First-principles data

Task: estimate the HSE03 result for Sn2PbTe3 (No. 182) (remark: doubtful: the cell and its end members may not have kept one structure).
Answer: ΔE_mix vs. P63/mmc PbTe and P63/mmc SnTe 4.101 meV per atom